Simulation summary

At the HSE06 hybrid DFT level, NaGaAs in C2/m (+3.38% shear deformation between [001] and [010]) shows a calculated smallest direct gap of 0.938 eV, an energy relative to the unstrained cell of 1.145 meV/atom and a shear stress of 0.461 GPa.
At the DFT (PBEsol) level, CuAu-ordered Ga₀.₅Al₀.₅N (at a pressure of 8 GPa) shows a calculated smallest direct gap of 3.078 eV.
According to HSE03, ordered Sn₀.₁₂₅Si₀.₈₇₅ in I4̄2m ((001) in-plane biaxial strain of -3%, no out-of-plane cell relaxation) has a calculated smallest direct gap of 1.006 eV.
At the HSE06 hybrid DFT level, CuZn₂GaTe₄ in I4̄2m (in the unit cell of CuCd₂GaTe₄) shows a calculated smallest direct gap of 1.195 eV.
At the DFT (PBEsol) level, Ga2Al3P2Sb3 in R3m (at 3 GPa) shows a calculated smallest direct gap of 0.431 eV.
According to DFT (PBEsol), Sc₄TiO₈ in C2/m (under biaxial strain of +1.5% in the (010) plane) has a calculated smallest direct gap of 3.014 eV.
According to DFT (PBEsol), Al₂BP₃ in P3m1 (under biaxial strain of -1.5% in the (0001) plane) has a calculated smallest direct gap of 1.334 eV.
According to HISS, CsRbAu2Te2Se4 in C2 (+1% uniaxial strain along [100], other dimensions held) has a calculated smallest direct gap of 2.291 eV.
According to HSE06 hybrid DFT, Na₂CdSiSe₄ in I4̄ has a calculated smallest direct gap of 3.087 eV.
According to HSE06 hybrid DFT, Mg3BN3 in P4/mmm (+1.6% biaxial strain in the (001) plane) has a calculated smallest direct gap of 1.427 eV.
At the r²SCAN0 level, Ge₅Si in P3m1 (uniaxially strained by +1.6% along [0001]) (remark: doubtful: the run may have ended in a false, metastable or unconverged electronic or spin state) shows a calculated smallest direct gap of 1.886 eV.
According to B1WC, Rb2SrO2 in P-3m1 has a calculated smallest direct gap of 1.173 eV.